r2SCAN gives the (103) surface of SrMnRuAs2 (I-4m2) (ending in half a plane of Mn over As) a work function φ of 3.57 eV.

r2SCAN predicts that an orthorhombic Mg5In3(001) slab (Fmmm) (top layer MgIn, then 2 Mg) has a work function φ of 3.60 eV.